{"compound": "HfMg₃Ni₆Ti₂", "space_group": "Cmmm", "method": "r²SCAN", "density [g/cm³]": 6.760, "mean distance to the nearest neighbour [Å]": 2.559, "lattice constant a [Å]": 4.288, "lattice constant b [Å]": 12.89, "lattice constant c [Å]": 6.218, "mean distance from the Ni site to its first shell of neighbours [Å]": 2.796}
{"compound": "beta′-RuTa", "system": "-1% biaxial strain in the (100) plane", "method": "HSE06", "density of states within about 0.2 eV of the Fermi level [states/eV per atom]": 0.656, "mean Fermi velocity [10⁵ m/s]": 7.688}
{"compound": "Ag₃MnSc₃Se₈", "space_group": "R3̄m", "method": "HSE06", "density of states within about 0.4 eV of the Fermi level [states/eV per atom]": 0.119, "spin polarisation near the Fermi level [%]": 43.65, "largest spin moment on one atom [μB]": 3.890}
{"compound": "SrCd2F6", "space_group": "C2/m", "method": "r²SCAN", "mean electron effective mass [electron masses]": 0.58}
{"compound": "FePt2Cd", "space_group": "P4/mmm", "method": "PET-OMat-S (machine-learned potential)", "remark": "without LO-TO splitting", "highest zone-center phonon frequency [cm⁻¹]": 242}
{"compound": "N₂O₅Ti₄", "space_group": "I4cm", "system": "on the lattice of Zr4N2O5", "method": "HSE06", "theoretical band gap [eV]": 2.68}
{"compound": "CoAlGe", "space_group": "Imma", "method": "PBEsol", "volume [Å³ per atom]": 14.4}
{"compound": "ClInSe", "space_group": "Pmmn", "method": "MS1", "onset of strong absorption (10 per μm) [eV]": 2.876, "reflectance at 589 nm [%]": 21.22, "refractive index at 589 nm": 2.706, "extinction coefficient at 589 nm": 0.065, "refractive index at 193 nm": 2.152, "extinction coefficient at 193 nm": 1.629}
{"compound": "FeMn", "space_group": "C2/m", "method": "PBEsol", "lattice constant a [Å]": 8.836, "lattice constant b [Å]": 2.438, "lattice constant c [Å]": 4.242, "density [g/cm³]": 9.171, "mean distance to the nearest neighbour [Å]": 2.380, "β of the conventional cell [°]": 118.6}
{"compound": "Ba₂CaO₇V₂", "space_group": "Cmc2₁", "method": "PBE+U", "net magnetic moment [μB per atom]": 0.00}
{"compound": "Mn₂Ni₃", "space_group": "R3̄m", "system": "-3.6% biaxial strain in the (10-10) plane, other dimensions held", "method": "MEAM (force field)", "energy relative to the unstrained cell [meV/atom]": 38.95, "mean in-plane stress, positive in tension [GPa]": -16.59}
{"compound": "Au₃BaNi₂", "space_group": "P6/mmm", "method": "RPA@PBEsol", "remark": "doubtful: it includes the strain energy of another functional's geometry", "formation energy [eV per atom]": -0.25}